{"compound": "(100) Mn11Ge8 surface", "space_group": "No. 62", "method": "RPBE", "remark": "on (100), next to Mn", "DFT-RPBE N2 dissociation barrier starting from the gas-phase molecule [eV]": 1.69, "ETS for N2 dissociation in RPBE [eV]": 1.693}